V4O2H7F (P1) was studied in r2SCAN (remark: doubtful), where its hole mass (harmonic mean over directions) equals 1.871 m_e. Within HSE06, the (11-20) surface plane of WTa2N3 (P-6m2) (7.3 Å thick layer) is found to have a density of states within about 0.2 eV of the Fermi level of 0.259 states/eV per atom. Within PBEsol, InAu12Sb3 (Fmm2) is found to have a density of 15.87 g/cm³, a mean distance to the nearest neighbour of 2.910 Å, a mean distance from In to its 12 nearest neighbours of 2.950 Å and a mean distance from Sb to its 12 nearest neighbours of 2.990 Å. The (11-20) surface plane of RuNb2 (P-3m1) (9.0 Å thick layer) was studied in r2SCAN, where its mean distance to the nearest neighbour equals 2.670 Å, its distance between the film's outermost nuclei equals 6.847 Å and its shortest distance between two atoms equals 2.586 Å. Within v2-sregTM, a Zr dopant on an Y site in AuYSi (P63mc) (on 1 of 8 sublattice sites) is found to have a density of states within about 0.4 eV of the Fermi level of 0.453 states/eV per atom. Within PBEsol, a neutral vanadium monovacancy in V2NiO6 (C2/c) (supercell size: 36 atoms, reference: pure elements) (remark: doubtful: the cell isn't fully relaxed) is found to have a defect formation energy of 11.39 eV. Within PBEsol, a Br dopant on a S site (site 1 of 3) in Hf3Sr2S8 (C2/m) (on 1 of 16 sublattice sites) is found to have a substitution energy of 0.66 eV. Ga substituting for Pt in PtPd3Al3Si (R3) (1 in 4) was studied in rMS-RPBEl, where its density of states within about 0.4 eV of the Fermi level equals 0.267 states/eV per atom. Within TM, an Y dopant on a Sc site in ScBr2I (C2/m) (on 1 of 8 sublattice sites) (remark: doubtful: it includes the strain energy of another functional's geometry) is found to have a substitution energy of -0.62 eV. Within AM05, BaAg2VSe4 (I222) is found to have a net moment of 0.13 μB/atom. Within HSE06, neutral antisite Ir on the In sublattice in InIr2Zr (P4/mmm) (supercell size: 32 atoms, reference: pure elements) (remark: doubtful: it includes the strain energy of another functional's geometry) is found to have a defect formation energy of -1.03 eV. Neutral antisite Cd on the Hg sublattice (next to 4 Te) in HgCdSeTe (P3m1) (supercell size: 48 atoms, reference: pure elements) was studied in PBEsol, where its defect formation energy equals -0.47 eV. Within PBEsol, Bi2In3Ba (C2/m) is found to have an elastic Debye temperature of 125.2 K. A neutral Os monovacancy in OsTiSr2O6 (Fm-3m) (supercell size: 40 atoms, reference: pure elements) was studied in PBEsol (remark: doubtful), where its defect formation energy equals 3.03 eV. Within PBEsol, the (100) surface plane of ZnHg2Te3 (I-4m2) (9.0 Å thick layer) is found to have an electron affinity of 4.09 eV. Sn4SSe7 (Cm) was studied in LDA (remark: doubtful), where its hole mass (harmonic mean over directions) equals 0.804 m_e.